Calculated properties

[r2SCAN with HSE06 band edges] hexagonal Y(OH)3 in P63/m, O vacancy, in the growth that favours it most (remark: further charges may be stable): formation energy (E_F = E_g/2) = 2.02 eV
[r2SCAN+rVV10 with HSE06 band edges] SiSe₂ (silicon(IV) selenide) in No. 14, P replacing Si, 4e site at (0.34, 0.15, 0.72), most favorable growth conditions for the defect: formation energy (E_F = E_g/2) = 0.72 eV
[r2SCAN with HSE06 band edges] KTaP₂O₆(P₂O₇) in No. 19, Tm replacing K, Δμ at the growth limit of lowest defect ΔH_f (remark: further charges may be stable): formation energy (E_F = E_g/2) = -1.19 eV
[r2SCAN with HSE06 band edges] Ga₃Al₂P₃S₃ in No. 25, P-on-S antisite defect, Wyckoff site 2h, x = 0.5, y = 0.34, z = 0.73, growth conditions giving the lowest defect formation energy (remark: further charges may be stable): formation energy (E_F = E_g/2) = 0.70 eV
[r2SCAN with HSE06 band edges] stibiocolumbite (NbSbO₄), H at an interstitial site, Δμ at the growth limit of lowest defect ΔH_f: formation energy (E_F = E_g/2) = 0.39 eV
[r2SCAN+rVV10 with HSE06 band edges] cubic antiperovskite Sr₃BiN, La replacing Sr, Δμ at the growth limit of lowest defect ΔH_f: formation energy (E_F = E_g/2) = -0.36 eV
[r2SCAN+rVV10 with HSE06 band edges] Tl₃Cu₃Ta₂S₈ in No. 5, Mg replacing Cu, 4c site (0.13, 0.25, 0.68), most favorable growth conditions for this defect (remark: further charges may be stable): formation energy (E_F = E_g/2) = 1.46 eV
[r2SCAN with HSE06 band edges] Mg₆ZrO₈ in No. 225, Dy replacing Zr, Δμ at the growth limit of lowest defect ΔH_f (remark: further charges may be stable; The perfect crystal gains by a distortion that a defect or a carrier set off in another calculation, so it is probably unstable at 0 K, and these numbers are for the undistorted form): formation energy (E_F = E_g/2) = 1.61 eV